Simulation summary

HSE06 hybrid DFT predicts that a substitutional Cd impurity at the Al site in alpha-alumina (space group R-3c) (charge +1, spin 1, about C3 symmetry, nucleus: O with 3 Al at 1.88 to 2.01 Å and 1 Cd at 2.15 Å, with the most spin, mean of 3 alike) has a principal component of A(¹⁷O) with the smallest absolute value of 7.60 MHz, an intermediate-magnitude principal value of the ¹⁷O hyperfine tensor of 7.80 MHz, a ¹⁷O HFC principal value Aii (greatest in magnitude) of -63.8 MHz and a core contribution to the ¹⁷O Fermi contact term of 20.0 MHz.